Computed values

RS-DDH+SOC run on ordered SrTe0.25Se0.75 [R-3m] finished: calculated band gap = 2.7 eV
r2SCAN+D3(BJ) run on AlGeSe [R-3m] finished: mh* (harmonic average over directions) = 0.211 m₀
HSE06 run on Hf3ZrBi2P2 [P3m1] finished: average volume per atom = 21 Å³ per atom
HSE06 run on Ca2AsN3 [Cmc2_1] finished: calculated band gap = 3.9 eV
r²SCAN run on CdSc2ZrO [P4/mmm] finished: ΔHf = -1.4 eV per atom
r²SCAN run on Al2B2AsBi3 [C2] (remark: without LO-TO splitting) finished: top zone-centre optical mode = 538 cm⁻¹
PBEsol run on Sr2CuO3 [Immm] finished: ΔHf = -2.2 eV per atom
r²SCAN run on Mg4BeCdTe6 [Cm] finished: electron effective mass = 0.19 m₀
r²SCAN run on TiSnSe4 [P222_1] (remark: without LO-TO splitting) finished: top zone-centre optical mode = 354 cm⁻¹
r²SCAN run on VB [I4_1/amd] finished: DOS within ~0.2 eV of EF = 0.320 states/eV per atom
HISS run on AlSn3C3N [Pm] finished: calculated band gap = 2.5 eV
r2SCAN+D3(BJ) run on ZrTaSeTe3 [P3m1], +0.5% biaxial strain in the (0001) plane finished: average volume per atom = 28 Å³ per atom
PET-OMat-S (machine-learned potential) run on Ag2SnH6 [Fm-3m] (remark: without LO-TO splitting) finished: top zone-centre optical mode = 1361 cm⁻¹
PBEsol run on IrNiSi4 [P4/mmm] finished: elastic stiffness constant C33 = 241.3 GPa, elastic stiffness constant C44 = 81.84 GPa, polycrystalline Poisson's ratio ν (Hill average) = 0.365, longitudinal sound speed in the polycrystalline material = 5.961 km s⁻¹, speed of sound (shear waves, polycrystal) = 2.752 km s⁻¹, elastic Debye temperature θD = 382.1 K
PBEsol+D3(BJ) run on In2Se2S [Cm] finished: electron effective mass = 0.11 m₀
HSE06 run on CaMnSiCO6 [R3] finished: calculated band gap = 4.3 eV
r²SCAN run on Pb3SnS2Se2 [Cmmm] finished: ΔHf = -0.6 eV per atom
LDA run on HfGaAl2 [I4/mmm] finished: average volume per atom = 16 Å³ per atom
PBEsol run on Ba2AsCl [R-3m] (remark: doubtful) finished: static dielectric constant ε0 = 17
r²SCAN run on BaPdCdGa [R3m], -2% uniaxial strain along [0001] finished: length of lattice vector a = 4.576 angstrom, c-axis length = 17.37 angstrom, mass per unit volume = 6.735 g cm⁻³, average nearest-neighbor distance = 2.869 angstrom, shortest Cd–neighbor distance in the first coordination shell = 2.816 angstrom, distance from Cd to its farthest first-shell neighbor = 2.835 angstrom
LDA run on CdHgZn2Se4 [P-42m] finished: average volume per atom = 25 Å³ per atom
SevenNet-0 (machine-learned potential) run on HfZrWC2 [R3m] finished: elastic stiffness constant C44 = 87.37 GPa, polycrystalline Poisson's ratio ν (Hill average) = 0.345, longitudinal sound speed in the polycrystalline material = 5.539 km s⁻¹, speed of sound (shear waves, polycrystal) = 2.692 km s⁻¹, elastic Debye temperature θD = 374.1 K
r²SCAN run on Sn2MoS2Se4 [P-3m1] finished: total magnetic moment per atom = 0.2 μ_B/atom
r²SCAN run on Ti5Mo [Cmmm], on the lattice of V5Mo (remark: without LO-TO splitting) finished: top zone-centre optical mode = 329 cm⁻¹